First-principles data

We ran r2SCAN meta-GGA on the Al–Zn exchange defect in AlZnScY (#216) (charge: 0) and found that its site-exchange energy for two neighboring atoms is 0.02 eV.

When the Se–Sn exchange defect in rocksalt SnSe (#225) (charge: 0) is calculated with r2SCAN+rVV10, the site-exchange energy for two neighboring atoms is 2.07 eV.

When the Pd–Sn exchange defect in MnP-type SnPd (charge: 0) is calculated with r2SCAN meta-GGA, the site-exchange energy for two neighboring atoms is 2.20 eV.

When the Li–Sr exchange defect in IrSr3LiO6 (#15) (charge: 0) is calculated with r2SCAN meta-GGA, the site-exchange energy for two neighboring atoms is 1.98 eV.

We ran r2SCAN meta-GGA on the B–C exchange defect in B6C (#166) (charge: 0) and found that its site-exchange energy for two neighboring atoms is 0.59 eV.

When the Bi–Gd exchange defect in BiGd3O3 (#12) (charge: 0) is calculated with r2SCAN meta-GGA, the site-exchange energy for two neighboring atoms is 5.20 eV.

When the Pd–Rh exchange defect in PdRhMg2 (#225) (charge: 0) is calculated with r2SCAN meta-GGA, the site-exchange energy for two neighboring atoms is 0.02 eV.

We ran r2SCAN meta-GGA on the Ru–Y exchange defect in perovskite RuYO3 (charge: 0) and found that its site-exchange energy for two neighboring atoms is 2.85 eV.